Q: What does LDA on r²SCAN+rVV10 geometries give for Gd in place of Hf paired with a vacancy of O at the 180° domain wall on (100) in polar orthorhombic (Pca21) Hf0.5Zr0.5O2 (with the tetragonal pattern reversed and the polar layers in register, cations ordered in planes that alternate along c, charge +1, defect at (0, 0, 0) and (0.25, -0.25, 0.25) of the non-polar parent's cell, 3-fold O site, one defect per 51 Å² of wall, wall moving with oxygen crossing the cation plane) (remark: not checked against measurements)?
A: The energy barrier for moving the defect-free domain wall over the same wall area is 0.138 eV.